| Crystal | Functional | Shortest interfacial contact distance [Å] | Interfacial dipole energy [eV] |
|---|---|---|---|
| Pm-3m FeCo(110) on P31c Si3N4(10-10) | r2SCAN+rVV10 | 1.95 | 0.32 |
| hexagonal Ti5Si3(10-10)/eulytite-type Bi4Ge3O12(110) | r2SCAN+rVV10 | 1.82 | -0.47 |